DD-r2SCANH+SOC run on Ba₄Sn₃O₁₀ (space group No. 139) finished: calculated minimum vertical band gap = 4.452 eV
PBEsol+DMFT run on half-Heusler TiPtGe (space group F-43m) finished: maximum long-time d-shell magnetic moment in the paramagnetic phase = 0.041 μ_B, highest instantaneous on-site magnetic moment of the d electrons = 1.574 μ_B